An In dopant on a Si site (In_Si) (site 2 of 2) in tetragonal GeSi5N8 (space group I-4, tetragonal) (site fraction 1/10) was studied in DFT-PBE, where its M_tot per cell equals 1 Bohr magnetons and its maximum local spin moment equals 0.044 Bohr magnetons.

Within DFT-r2SCAN, the orthorhombic B3NP2 (100) surface (space group Imm2, orthorhombic) (7.5-Å-thick slab) is found to have a conduction band minimum below the vacuum level of 4.58 eV.

Within RPBE, the neutral H interstitial (H_i) in B1 zirconium(III) nitride (54-atom supercell) is found to have an average DOS within approximately ±0.4 eV of the Fermi level of 0.314 states/eV per atom.

half-Heusler lithium zinc arsenide was studied in BLYP, where its bulk elastic modulus equals 46 GPa.

Within PET-OMat-S (machine-learned potential), the B2 NiMn (110) surface (10.1-Å-thick slab) is found to have a surface energy per unit area of 1.79 J/m².

The (001) surface of karrooite (MgTi2O5) (space group Cmcm) (10.0 Å film) was studied in PW91, where its conduction band minimum below the vacuum level equals 3.87 eV.

Within DFT-PBEsol, the tetragonal Zn5Se4Te (100) surface (space group I-4m2, tetragonal) (6.1-Å-thick slab) is found to have a valence band maximum below the vacuum level of 5.31 eV.

Within DFT-PBEsol, CuAl3 (space group C2/m) is found to have an average DOS within approximately ±0.4 eV of the Fermi level of 0.338 states/eV per atom.

Within DFT-PBE, the orthorhombic VTaSe4 (100) surface (space group Cmmm, orthorhombic) (8.7-Å-thick slab) is found to have a surface energy per unit area of 0.21 J/m².

orthorhombic BaPd2SbBi (space group Pmm2, orthorhombic) was studied in SevenNet-0 (machine-learned potential), where its lowest q = 0 optical phonon frequency ν_opt (minus sign if imaginary) equals -35.09 cm⁻¹.

Within DFT-PBEsol, monoclinic HfTa2Nb2C5 (space group Cm, monoclinic) is found to have a cell parameter a of 9.999 angstrom, a b-axis length of 4.476 angstrom and a cell parameter along the c axis of 7.070 angstrom.

Within DFT-PBE, a (110)-oriented surface of cubic NaI (sodium iodide) (space group Fm-3m, cubic) (11.3-Å-thick slab) is found to have a surface energy per unit area of 0.19 J/m².